First-principles data

Calculations on ordered CrSn1.5Ge0.5 (space group Amm2, #38) with hybrid DFT (HSE06) yield a bulk modulus of 123 GPa. Calculations on Ta2RhAl3 (space group P63/mmc, #194) with hybrid DFT (HSE06) yield a bulk modulus of 191 GPa. Calculations on Ga5PAsSb3 (space group R3m, #160) with PET-OMat-S (machine-learned potential) yield a bulk modulus of 51 GPa. With DFT-PBEsol, we obtain for KHCl2 (space group I4/mcm, #140) a bulk modulus of 16 GPa. With rVV10, we obtain for Ga2S5 (space group C2/m, #12) a bulk modulus of 25 GPa. Calculations on Ca4BiTe2I (space group I4/mmm, #139) with DFT-PBEsol yield a bulk modulus of 35 GPa. With hybrid DFT (HSE06), we obtain for PtZnIn (space group F-43m) a bulk modulus of 104 GPa. With PET-MAD-S 1.6 (machine-learned potential), we obtain for SnCd6S3Te4 (space group Imm2, #44) a bulk modulus of 37 GPa. Calculations on SrGaSi (space group Pmmm, #47) with hybrid DFT (HSE06) yield a bulk modulus of 57 GPa. With DFT-PBEsol, we obtain for AlGeSb (space group P-3m1, #164) a bulk modulus of 54 GPa. With DFT (r2SCAN), we obtain for A15 Mo3Ge a bulk modulus of 253 GPa. With AM05, we obtain for Cd3Hg2S4Te (space group R3m, #160) a bulk modulus of 53 GPa. With hybrid DFT (HSE06), we obtain for AuTi2As3 (space group P-4m2, #115) a bulk modulus of 129 GPa. Calculations on Mg3Sc4Hf (space group P4/mmm, #123) with DFT-PBEsol yield a bulk modulus of 56 GPa. With DFT-PBEsol, we obtain for AlGa3SbAs3 (space group Pm, #6) a bulk modulus of 65 GPa. Calculations on In3Ga2Tl2P7 (space group R3m, #160) with PET-OMat-S (machine-learned potential) yield a bulk modulus of 57 GPa.